- BaCuO2 [Cmcm]: LDA+U DOS near E_F (about ±0.2 eV) 0.170 states/eV per atom